Compound & Space group & Theory & Result \\
\hline
CrNbO$_{5}$ & C2 & r2SCAN+U+rVV10 & mass density 4.32 g/cm³; energy relative to competing phases 70 meV/atom \\
Ti$_{3}$RuGa$_{2}$Ge$_{3}$ & P6$_{3}$/mcm & r2SCAN meta-GGA & mass density 7.13 g/cm³; energy relative to competing phases 311 meV/atom; cohesive energy of the solid 4.47 eV atom⁻¹; D(E$_{F}$) 0.71 per eV per atom \\
Co$_{4}$Rh$_{5}$Pt & Amm2 & r2SCAN meta-GGA & mass density 12.04 g/cm³; energy relative to competing phases 42 meV/atom; cohesive energy of the solid 5.19 eV atom⁻¹; D(E$_{F}$) 0.91 per eV per atom \\
Au$_{2}$GaSi$_{2}$ & P$\bar{3}$m1 & r2SCAN meta-GGA & mass density 8.21 g/cm³; energy relative to competing phases 123 meV/atom; cohesive energy of the solid 3.78 eV atom⁻¹; D(E$_{F}$) 0.23 per eV per atom \\
Sr$_{3}$Nb$_{2}$As$_{4}$ & Pmn2$_{1}$ & r2SCAN meta-GGA & mass density 5.17 g/cm³; energy relative to competing phases 88 meV/atom; cohesive energy of the solid 4.32 eV atom⁻¹; D(E$_{F}$) 0.56 per eV per atom \\
Mo3CoP4 & Pm & r2SCAN+rVV10 & mass density 7.05 g/cm³; energy relative to competing phases 150 meV/atom; cohesive energy of the solid 5.18 eV atom⁻¹; D(E$_{F}$) 0.60 per eV per atom \\
IrTaNbO$_{7}$ & Cm & r2SCAN+rVV10 & mass density 7.11 g/cm³; energy relative to competing phases 157 meV/atom; cohesive energy of the solid 6.53 eV atom⁻¹; D(E$_{F}$) 0.13 per eV per atom \\
Cs$_{4}$H$_{2}$Te & Cmmm & r2SCAN+rVV10 & mass density 3.50 g/cm³; energy relative to competing phases 97 meV/atom; cohesive energy of the solid 2.11 eV atom⁻¹ \\
Ti$_{4}$Ta$_{7}$Mn & P4$_{2}$/mmc & r2SCAN meta-GGA & mass density 11.83 g/cm³; energy relative to competing phases 85 meV/atom; cohesive energy of the solid 6.41 eV atom⁻¹; D(E$_{F}$) 1.10 per eV per atom \\
BaMgMnN$_{2}$ & P4/nmm & r2SCAN meta-GGA & mass density 4.86 g/cm³; energy relative to competing phases 136 meV/atom; cohesive energy of the solid 3.97 eV atom⁻¹ \\
Ba2NiAlN3 & P-1 & r2SCAN meta-GGA & mass density 4.77 g/cm³; energy relative to competing phases 209 meV/atom; cohesive energy of the solid 4.52 eV atom⁻¹; D(E$_{F}$) 0.45 per eV per atom \\
HgCd4Te5 & R3m & r2SCAN+rVV10 & mass density 6.18 g/cm³; energy relative to competing phases 2 meV/atom; cohesive energy of the solid 2.30 eV atom⁻¹ \\
Zn$_{2}$(CO$_{3}$)S & Pna2$_{1}$ & r2SCAN+rVV10 & mass density 3.93 g/cm³; energy relative to competing phases 117 meV/atom; cohesive energy of the solid 4.56 eV atom⁻¹ \\
TaReB & P$\bar{6}$2m & r2SCAN meta-GGA & mass density 16.70 g/cm³; energy relative to competing phases 33 meV/atom; cohesive energy of the solid 7.84 eV atom⁻¹; D(E$_{F}$) 0.22 per eV per atom \\
Be$_{2}$V(PO$_{4}$)$_{2}$ & P$\bar{3}$ & r2SCAN+U & mass density 3.24 g/cm³; energy relative to competing phases -27 meV/atom \\
MgNiGe$_{3}$As$_{4}$ & C2/m & r2SCAN+rVV10 & mass density 5.45 g/cm³; energy relative to competing phases 87 meV/atom; cohesive energy of the solid 3.64 eV atom⁻¹; D(E$_{F}$) 0.21 per eV per atom \\